| Compound | Symmetry | Theory | T_c (aniso. Eliashberg) [K] |
|---|---|---|---|
| tetragonal SrGaN | P4/nmm | anisotropic Eliashberg theory in PBEsol | 0.0 |
| hexagonal Nb3AuB4 | P-6m2 | anisotropic Eliashberg theory in PBEsol | 4.0 |